Calculated properties

With rev-vdW-DF2, we obtain for solid Fe(C5H4Me)2 (molecular crystal, space group P21/c, 4 formula units per primitive cell) a lowest optical phonon wavenumber at Γ of 29 cm-1.